DFT results

We ran GGA-PBEsol on Ru at the Σ13 (431)[-111] symmetric tilt grain boundary in bcc Mo (one solute atom per 1.01 nm²) (remark: the same calculation in r2SCAN missed its lab check) and found that its segregation energy from a substitutional site in bulk Mo (negative if bound) (most stable site) is -0.83 eV.

When Hf(NEt2)4 adsorbed on dried amorphous SiO2, with strained, exposed Si and 1.4 free OH per nm² (coverage 0.34 per nm², intact) is calculated with r2SCAN+rVV10 (remark: one small patch, and a learned potential made the glass; the surface is metastable, as it has a lower form; at best metastable, as a reacted form is lower in r2SCAN+rVV10), the shortest bond from adsorbate N to surface Si is 1.89 Å, the largest change in Hf-N bond length on adsorption is 0.355 Å, the largest change in C-N bond length on adsorption is 0.052 Å and the largest change in C-H bond length on adsorption is -0.018 Å.

When RuO4 adsorbed on a full inhibitor layer of C6H6 (bound by C6H6 → C6H6*; 2.5 per nm²), less one molecule per cell, on clean ruthenium (0001) surface (1.57 nm² cell) is calculated with transition-state theory on optB88-vdW//r2SCAN+rVV10 (remark: not checked against measurements; with estimated vibrations), the Arrhenius activation energy of molecular desorption (250 °C) is 4.35 eV, the log10 of the rate constant of molecular desorption in s⁻¹ (150 °C) is -34.1, the log10 of the rate constant of molecular desorption in s⁻¹ (250 °C) is -24.2 and the log10 of the rate constant of molecular desorption in s⁻¹ (350 °C) is -17.5.

When an In atom (bonded to 6 O; 2.88 Å from the defect) at interstitial H (charge -1; as a hydroxyl; nearest metals Ga at 2.4 Å, Zn at 2.8 Å, In at 2.9 Å, Ga at 3.0 Å and Ga at 3.2 Å) in underdense amorphous InGaZnO4 of density 5.24 g/cm³ is calculated with LAK on r2SCAN geometries (remark: such values missed their lab check, which had only other elements; a learned potential made the glass; it may ionize in a larger cell; metals trap two of the electrons, and in HSE06 such forms are almost never as stable as charge +1; includes a lasting rearrangement of the glass), the quadrupole coupling C_Q of ¹¹⁵In is 244 MHz.